Q: What does LAK on r2SCAN geometries give for an O atom (bonded to 1 In and 3 Zn; 3.67 Å from the defect) (the higher in coupling of 2 such) at interstitial H (charge +1; as a hydroxyl; nearest metals Zn at 2.2 Å, In at 2.5 Å, Zn at 2.5 Å, In at 2.5 Å and In at 2.6 Å) in a-In–Ga–Zn–O with cation ratio In:Ga:Zn = 5:1:6 (remark: such values missed their lab check; a learned potential made the glass)?
A: The ¹⁷O QCC (C_Q) is 1.64 MHz.

Task: estimate the HSE06 on r2SCAN geometries result for an O atom (neighbours Ga at 1.94 Å (which has 4 O), Zn at 1.96 Å (4 O), Zn at 1.97 Å (4 O), Zn at 2.01 Å (3 O); 2.57 Å from the defect) at an O vacancy (charge +2; the missing O was bonded to 4 Zn; nearest metals Zn at 2.4 Å, Zn at 2.8 Å, Zn at 3.0 Å, Zn at 3.1 Å and Ga at 3.6 Å) in a-In–Ga–Zn–O with cation ratio In:Ga:Zn = 1:3:6 (remark: such values missed their lab check; a learned potential made the glass; includes a lasting rearrangement of the glass).
Answer: ¹⁷O QCC (C_Q) 3.46 MHz and electric field gradient asymmetry parameter 0.62

Q: What does HSE06 on r2SCAN geometries give for an O atom (bonded to 2 In and 1 Ga at 1.89 to 2.13 Å) in a-InGaO (In:Ga = 1:1) (quenched structure 8, no defects) (remark: such values missed their lab check; a learned potential made the glass)?
A: The ¹⁷O QCC (C_Q) is 3.32 MHz.

Q: What does HSE06 on r2SCAN geometries give for an O atom (bonded to 2 Ga and 1 Zn; 3.29 Å from the defect) at an O vacancy (charge 0; the missing O was bonded to 1 In, 1 Ga and 2 Zn; nearest metals Ga at 1.6 Å, In at 1.6 Å, Zn at 2.7 Å, Zn at 2.9 Å and Ga at 3.1 Å) in a-In–Ga–Zn–O with cation ratio In:Ga:Zn = 1:1:2 (remark: such values missed their lab check; a learned potential made the glass)?
A: The ¹⁷O QCC (C_Q) is 5.34 MHz.

Task: estimate the HSE06 on r2SCAN geometries result for an O atom (bonded to 3 Ga; 2.65 Å from the defect) at interstitial H (charge -1; as H on metal; nearest metals Ga at 1.6 Å, Ga at 2.3 Å, Ga at 2.6 Å, Ga at 3.0 Å and Ga at 3.2 Å) in a-GaZnO (Ga:Zn = 5:1) (remark: such values missed their lab check; a learned potential made the glass; usually not the lowest form at this charge).
Answer: ¹⁷O QCC (C_Q) 6.03 MHz

Q: What does r²SCAN give for an O atom (bonded to 3 In and 1 Ga at 1.82 to 2.52 Å) in amorphous In-Ga-Zn oxide (In:Ga:Zn = 3:2:1) (defect-free, quenched sample 4) (remark: such values missed their lab check; a learned potential made the glass)?
A: The ¹⁷O QCC (C_Q) is 3.58 MHz and the electric field gradient asymmetry parameter is 0.79.

Task: estimate the LAK on r2SCAN geometries result for an O atom (bonded to 2 Ga and 1 Zn; 3.79 Å from the defect) at an O vacancy (charge +2; the missing O was bonded to 1 In, 1 Ga and 1 Zn; nearest metals Zn at 2.5 Å, In at 2.8 Å, Ga at 2.9 Å, Ga at 3.2 Å and Zn at 3.3 Å) in amorphous In-Ga-Zn oxide (In:Ga:Zn = 1:2:1) (remark: such values missed their lab check; a learned potential made the glass).
Answer: ¹⁷O QCC (C_Q) 5.04 MHz

Q: What does r²SCAN give for an O atom (bonded to 2 Ga and 1 Zn; 2.84 Å from the defect) at interstitial H (charge -1; as a hydroxyl; nearest metals Zn at 2.2 Å, Zn at 2.4 Å, Ga at 2.5 Å, Ga at 3.0 Å and Ga at 3.0 Å) in a-GaZnO (Ga:Zn = 1:1) (remark: such values missed their lab check; a learned potential made the glass; metals trap two of the electrons; includes a lasting rearrangement of the glass)?
A: The ¹⁷O QCC (C_Q) is 5.66 MHz and the electric field gradient asymmetry parameter is 0.42.